Relaxed structures from a DFT study of the reaction O-H* + Si(OMe)4 → O-Si(OMe)3* + MeOH (first ligand exchange) on hydroxylated α-Al2O3(0001), with 15.3 bridging OH per nm²

They can include metastable forms, forms that only their symmetry keeps from distorting, and reference structures, such as a clean host or a free molecule. Many lattices were held, and may come from another functional. Learned potentials proposed many of the starting structures, and made any amorphous part.

A slab (49 Al, 3 C, 29 H, 87 O and 1 Si atoms), relaxed in r2SCAN+rVV10 with the first 35 atoms held:
169
Lattice="12.5758 0 0 -6.2879 10.891 0 0 0 27.5" pbc="T T F"
Al 0.001 0 6
Al 8.085 1.556 6
Al 3.594 3.112 6
Al -0.897 4.668 6
Al 7.187 6.224 6
Al 2.696 7.78 6
Al -1.796 9.335 6
O 11.002 0.59 6.137
O 1.299 1.069 6.137
O 3.871 1.453 6.137
O 6.511 2.146 6.137
O 9.383 2.625 6.137
O -0.621 3.009 6.137
O 2.019 3.702 6.137
O 4.892 4.181 6.137
O 7.464 4.565 6.137
O -2.472 5.258 6.137
O 0.401 5.737 6.137
O 2.972 6.121 6.137
O 5.612 6.814 6.137
O -4.091 7.293 6.137
O -1.519 7.677 6.137
O 1.121 8.369 6.137
O 3.994 8.848 6.137
O 6.565 9.233 6.137
O -3.37 9.925 6.137
O -0.498 10.404 6.137
O 2.074 10.789 6.137
Al 5.391 1.038 7.002
Al 0.899 2.594 7.002
Al 8.984 4.149 7.002
Al 4.492 5.705 7.002
Al 0.001 7.261 7.002
Al -4.491 8.817 7.002
Al 3.594 10.373 7.002
Al 2.696 0.519 7.278
Al 10.78 2.075 7.279
Al 6.289 3.631 7.279
Al 1.797 5.187 7.28
Al -2.694 6.742 7.279
Al 5.391 8.299 7.28
Al 0.899 9.855 7.279
O 4.276 0.066 8.278
O 6.789 0.559 8.277
O 9.599 0.932 8.279
O -0.215 1.623 8.279
O 2.297 2.115 8.275
O 5.108 2.487 8.277
O 7.87 3.178 8.28
O 10.381 3.671 8.275
O 0.617 4.046 8.28
O 3.376 4.736 8.283
O 5.888 5.226 8.274
O 8.7 5.599 8.277
O -1.111 6.288 8.28
O 1.398 6.782 8.276
O 4.204 7.153 8.283
O 6.97 7.847 8.277
O -3.095 8.339 8.273
O -0.281 8.711 8.277
O 2.479 9.403 8.278
O 4.992 9.895 8.277
O -4.774 10.268 8.277
Al 3.596 3.109 9.147
Al -0.897 4.665 9.149
Al 7.185 6.222 9.146
Al 2.691 7.782 9.147
Al -1.795 9.332 9.149
Al 0.003 0 9.152
Al 8.087 1.554 9.153
Al 5.391 1.035 9.606
Al 0.897 2.595 9.607
Al 8.982 4.149 9.606
Al 4.484 5.707 9.612
Al -0.001 7.264 9.609
Al -4.493 8.819 9.604
Al 3.594 10.374 9.608
O -1.532 7.896 10.446
O 8.363 0.12 10.464
O 11.189 0.479 10.467
O 1.113 0.966 10.463
O 3.873 1.677 10.458
O 6.699 2.032 10.463
O 9.198 2.521 10.465
O -0.623 3.238 10.454
O 2.208 3.584 10.464
O 4.709 4.075 10.46
O 7.464 4.788 10.458
O -2.284 5.145 10.461
O 0.223 5.645 10.481
O 2.948 6.338 10.479
O 5.803 6.701 10.454
O 8.296 7.187 10.456
O 1.314 8.254 10.466
O 3.811 8.741 10.454
O 6.567 9.461 10.459
O -3.186 9.813 10.463
O -0.686 10.295 10.458
Al 2.699 0.518 11.38
Al 10.784 2.079 11.384
Al 6.295 3.628 11.38
Al 1.802 5.165 11.403
Al -2.702 6.74 11.37
Al 5.403 8.302 11.384
Al 0.897 9.852 11.388
Al 12.557 0.024 11.722
Al 8.067 1.572 11.723
Al 3.581 3.125 11.711
Al -0.914 4.693 11.716
Al 7.163 6.244 11.712
Al 2.696 7.798 11.707
Al -1.818 9.355 11.717
O 4.249 7.324 12.504
O -0.274 8.886 12.521
O 6.933 0.444 12.593
H 4.835 0.586 12.641
O 9.61 1.104 12.568
O -0.417 1.551 12.622
O 2.456 2.002 12.611
H 0.338 2.167 12.639
O 5.12 2.656 12.561
O 7.664 3.098 12.625
O -2.035 3.562 12.61
H 8.418 3.714 12.644
O 0.626 4.235 12.552
O 3.185 4.652 12.609
O 6.042 5.111 12.604
H 3.937 5.272 12.613
O 8.705 5.764 12.556
O -1.325 6.222 12.617
H -0.614 6.884 12.573
O 6.778 7.768 12.619
O -2.944 8.221 12.601
H 7.539 8.376 12.638
O 2.281 9.316 12.622
O 5.146 9.783 12.605
H 3.032 9.938 12.635
O -4.763 10.44 12.562
O -2.221 10.879 12.619
O 1.623 6.712 12.751
H 7.256 0.132 13.442
H 2.877 1.689 13.418
H -1.619 3.275 13.428
H 6.447 4.824 13.427
H -2.549 7.934 13.43
H 5.527 9.456 13.425
H 9.769 1.385 13.47
H 5.297 2.919 13.465
H 0.778 4.464 13.481
H 8.869 6.036 13.459
H 4.357 7.356 13.457
H -0.062 8.81 13.459
H -4.597 10.702 13.468
Si 1.632 6.742 14.356
H 2.852 3.963 14.922
O 0.464 7.775 14.885
H 3.306 9.252 14.872
O 1.257 5.281 15.003
O 3.055 7.193 15.034
C 3.304 8.464 15.631
C 2.176 4.407 15.658
H -1.095 6.694 15.726
C -0.389 7.49 15.985
H 1.593 3.623 16.148
H 4.282 8.415 16.116
H -0.94 8.402 16.231
H 2.758 4.951 16.407
H 2.545 8.701 16.383
H 0.183 7.172 16.863

A slab (49 Al, 3 C, 29 H, 87 O and 1 Si atoms), relaxed in r2SCAN+rVV10 with the first 35 atoms held:
169
Lattice="12.5758 0 0 -6.2879 10.891 0 0 0 27.5" pbc="T T F"
Al 0.001 0 6
Al 8.085 1.556 6
Al 3.594 3.112 6
Al -0.897 4.668 6
Al 7.187 6.224 6
Al 2.696 7.78 6
Al -1.796 9.335 6
O 11.002 0.59 6.137
O 1.299 1.069 6.137
O 3.871 1.453 6.137
O 6.511 2.146 6.137
O 9.383 2.625 6.137
O -0.621 3.009 6.137
O 2.019 3.702 6.137
O 4.892 4.181 6.137
O 7.464 4.565 6.137
O -2.472 5.258 6.137
O 0.401 5.737 6.137
O 2.972 6.121 6.137
O 5.612 6.814 6.137
O -4.091 7.293 6.137
O -1.519 7.677 6.137
O 1.121 8.369 6.137
O 3.994 8.848 6.137
O 6.565 9.233 6.137
O -3.37 9.925 6.137
O -0.498 10.404 6.137
O 2.074 10.788 6.137
Al 5.39 1.038 7.002
Al 0.899 2.594 7.002
Al 8.984 4.149 7.002
Al 4.492 5.705 7.002
Al 0.001 7.261 7.002
Al -4.49 8.817 7.002
Al 3.594 10.373 7.002
Al 2.696 0.519 7.278
Al 10.78 2.075 7.279
Al 6.289 3.631 7.279
Al 1.798 5.187 7.28
Al -2.694 6.742 7.279
Al 5.39 8.299 7.28
Al 0.899 9.855 7.278
O 4.276 0.066 8.278
O 6.789 0.559 8.277
O 9.6 0.932 8.279
O -0.215 1.623 8.28
O 2.297 2.115 8.275
O 5.108 2.487 8.277
O 7.87 3.178 8.28
O 10.381 3.671 8.275
O 0.617 4.046 8.28
O 3.376 4.736 8.283
O 5.889 5.226 8.274
O 8.7 5.599 8.277
O -1.111 6.288 8.28
O 1.398 6.782 8.277
O 4.204 7.153 8.284
O 6.97 7.847 8.277
O -3.095 8.339 8.274
O -0.281 8.71 8.277
O 2.479 9.403 8.278
O 4.991 9.895 8.277
O -4.774 10.268 8.277
Al 3.596 3.11 9.147
Al -0.896 4.665 9.149
Al 7.185 6.222 9.147
Al 2.691 7.782 9.149
Al -1.795 9.332 9.148
Al 0.002 0 9.152
Al 8.087 1.554 9.153
Al 5.391 1.035 9.606
Al 0.898 2.595 9.607
Al 8.982 4.149 9.606
Al 4.484 5.707 9.612
Al 0 7.264 9.609
Al -4.494 8.82 9.605
Al 3.593 10.374 9.609
O -1.531 7.896 10.446
O 8.363 0.12 10.464
O 11.188 0.479 10.468
O 1.113 0.966 10.463
O 3.873 1.676 10.458
O 6.699 2.032 10.464
O 9.199 2.521 10.466
O -0.623 3.237 10.454
O 2.208 3.583 10.464
O 4.71 4.074 10.458
O 7.465 4.788 10.459
O -2.284 5.144 10.462
O 0.224 5.644 10.48
O 2.948 6.338 10.479
O 5.802 6.701 10.455
O 8.296 7.187 10.456
O 1.313 8.254 10.466
O 3.81 8.741 10.456
O 6.566 9.46 10.46
O -3.187 9.813 10.462
O -0.686 10.294 10.457
Al 2.698 0.518 11.379
Al 10.784 2.078 11.384
Al 6.295 3.628 11.38
Al 1.802 5.166 11.404
Al -2.702 6.74 11.369
Al 5.401 8.301 11.387
Al 0.897 9.851 11.388
Al 12.556 0.023 11.723
Al 8.066 1.572 11.723
Al 3.582 3.125 11.711
Al -0.912 4.691 11.715
Al 7.162 6.244 11.712
Al 2.694 7.797 11.709
Al -1.819 9.357 11.716
O 4.247 7.323 12.509
O -0.276 8.884 12.52
O 6.932 0.443 12.592
H 4.836 0.586 12.641
O 9.61 1.104 12.569
O -0.417 1.55 12.623
O 2.458 2.001 12.613
H 0.338 2.166 12.639
O 5.12 2.656 12.563
O 7.665 3.097 12.625
O -2.033 3.563 12.613
H 8.419 3.713 12.646
O 0.626 4.232 12.553
O 3.186 4.652 12.606
O 6.044 5.11 12.604
H 3.934 5.275 12.615
O 8.706 5.767 12.559
O -1.32 6.226 12.611
H -0.61 6.888 12.555
O 6.779 7.768 12.619
O -2.945 8.222 12.599
H 7.539 8.377 12.636
O 2.276 9.313 12.625
O 5.148 9.781 12.609
H 3.026 9.936 12.648
O -4.763 10.441 12.563
O -2.22 10.879 12.619
O 1.619 6.707 12.749
H 7.253 0.135 13.444
H 2.884 1.683 13.414
H -1.612 3.27 13.427
H 6.449 4.823 13.428
H -2.555 7.943 13.433
H 5.539 9.454 13.424
H 9.765 1.387 13.471
H 5.292 2.927 13.465
H 0.782 4.461 13.482
H 8.86 6.054 13.46
H 4.337 7.381 13.462
H -0.058 8.817 13.458
H -4.602 10.708 13.468
Si 1.61 6.752 14.356
H 2.768 3.86 14.865
O 0.421 7.75 14.902
H 3.509 9.274 14.925
O 1.275 5.282 15.005
O 3.019 7.262 15.015
H -1.292 6.598 15.15
C 2.217 4.411 15.631
C -0.685 7.329 15.695
C 3.242 8.509 15.663
H -1.286 8.213 15.922
H 2.921 4.98 16.245
H 2.349 8.841 16.2
H 1.657 3.719 16.264
H 4.063 8.378 16.372
H -0.348 6.879 16.634

A slab (49 Al, 3 C, 29 H, 87 O and 1 Si atoms), relaxed in r2SCAN+rVV10 with the first 35 atoms held:
169
Lattice="12.5758 0 0 -6.2879 10.891 0 0 0 27.5" pbc="T T F"
Al 0.001 0 6
Al 8.085 1.556 6
Al 3.594 3.112 6
Al -0.897 4.668 6
Al 7.187 6.224 6
Al 2.696 7.78 6
Al -1.796 9.335 6
O 11.002 0.59 6.137
O 1.299 1.069 6.137
O 3.871 1.453 6.137
O 6.511 2.146 6.137
O 9.383 2.625 6.137
O -0.621 3.009 6.137
O 2.019 3.702 6.137
O 4.892 4.181 6.137
O 7.464 4.565 6.137
O -2.472 5.258 6.137
O 0.401 5.737 6.137
O 2.972 6.121 6.137
O 5.612 6.814 6.137
O -4.091 7.293 6.137
O -1.519 7.677 6.137
O 1.121 8.369 6.137
O 3.994 8.848 6.137
O 6.565 9.233 6.137
O -3.37 9.925 6.137
O -0.498 10.404 6.137
O 2.074 10.788 6.137
Al 5.39 1.038 7.002
Al 0.899 2.594 7.002
Al 8.984 4.149 7.002
Al 4.492 5.705 7.002
Al 0.001 7.261 7.002
Al -4.49 8.817 7.002
Al 3.594 10.373 7.002
Al 2.696 0.518 7.281
Al 10.78 2.073 7.279
Al 6.29 3.63 7.278
Al 1.798 5.187 7.279
Al -2.695 6.743 7.277
Al 5.39 8.299 7.28
Al 0.9 9.855 7.278
O 4.277 0.068 8.28
O 6.788 0.559 8.276
O 9.599 0.932 8.277
O -0.215 1.624 8.281
O 2.295 2.121 8.288
O 5.109 2.489 8.278
O 7.87 3.177 8.279
O 10.382 3.669 8.276
O 0.619 4.042 8.283
O 3.375 4.729 8.281
O 5.885 5.222 8.278
O 8.698 5.598 8.274
O -1.115 6.29 8.275
O 1.399 6.78 8.277
O 4.203 7.15 8.278
O 6.972 7.847 8.274
O -3.091 8.339 8.274
O -0.281 8.711 8.275
O 2.48 9.402 8.276
O 4.992 9.895 8.277
O -4.773 10.269 8.277
Al 3.602 3.111 9.149
Al -0.899 4.668 9.141
Al 7.184 6.224 9.145
Al -1.793 9.334 9.147
Al 8.087 1.553 9.151
Al 2.695 7.78 9.152
Al -6.286 10.89 9.155
Al 5.392 1.037 9.61
Al 0.897 2.593 9.615
Al 8.973 4.148 9.605
Al 4.489 5.704 9.61
Al 0.002 7.265 9.603
Al -4.493 8.819 9.605
Al 3.592 10.369 9.608
O 5.803 6.711 10.444
O 8.363 0.122 10.46
O 11.185 0.475 10.468
O 1.109 0.961 10.465
O 3.864 1.676 10.456
O 6.695 2.036 10.464
O 9.196 2.52 10.462
O -0.621 3.231 10.468
O 2.196 3.607 10.512
O 4.683 4.071 10.475
O 7.459 4.79 10.456
O -2.293 5.144 10.456
O 0.199 5.628 10.451
O 2.968 6.31 10.475
O 8.308 7.187 10.45
O -1.514 7.901 10.457
O 1.315 8.251 10.455
O 3.806 8.734 10.452
O 6.565 9.458 10.457
O -3.18 9.81 10.46
O -0.677 10.297 10.462
Al 2.695 0.503 11.386
Al 10.775 2.065 11.383
Al 6.286 3.64 11.395
Al 1.757 5.196 11.385
Al -2.691 6.746 11.375
Al 5.394 8.296 11.392
Al 0.917 9.841 11.381
Al 12.551 0.005 11.729
Al 8.058 1.581 11.719
Al 3.58 3.108 11.714
Al -0.947 4.682 11.698
Al 7.188 6.251 11.707
Al 2.708 7.778 11.723
Al -1.806 9.356 11.713
O 6.008 5.155 12.521
O 6.953 0.43 12.611
O 9.6 1.105 12.569
O -0.419 1.54 12.625
O 2.432 1.975 12.571
H 0.349 2.139 12.612
O 5.12 2.647 12.562
O 7.644 3.1 12.624
O -2.048 3.548 12.608
O 0.581 4.263 12.623
O 8.721 5.763 12.551
O -1.317 6.212 12.612
H 4.513 6.42 12.576
O 1.548 6.658 12.557
H -0.569 6.837 12.608
O 4.245 7.354 12.591
O 6.79 7.771 12.603
O -2.932 8.222 12.599
H 7.538 8.393 12.623
O -0.269 8.875 12.567
O 2.286 9.301 12.618
O 5.121 9.77 12.586
O -4.766 10.419 12.557
O -2.218 10.868 12.621
H 4.812 0.606 12.654
H 8.38 3.735 12.671
H 3.053 9.901 12.651
O 3.181 4.562 12.796
H 7.383 0.141 13.421
H -1.615 3.26 13.417
H 0.556 4.758 13.447
H -2.53 7.928 13.421
H 5.407 9.397 13.425
H 9.756 1.396 13.468
H 2.747 1.767 13.456
H 5.347 2.869 13.468
H 6.016 4.983 13.468
H 8.866 6.025 13.46
H 1.779 6.484 13.481
H -0.124 9.188 13.461
H -4.574 10.637 13.47
Si 3.245 4.537 14.395
H 0.745 2.471 14.721
O 4.815 4.558 14.883
O 2.414 5.807 15.028
H 3.879 7.297 15.009
O 2.647 3.199 15.12
C 1.303 2.966 15.521
H 2.258 7.788 15.53
C 3.003 6.991 15.585
H 0.802 3.902 15.789
H 6.1 3.811 16.296
C 5.194 4.419 16.25
H 1.322 2.318 16.402
H 3.266 6.816 16.632
H 5.406 5.403 16.679
H 4.409 3.927 16.832
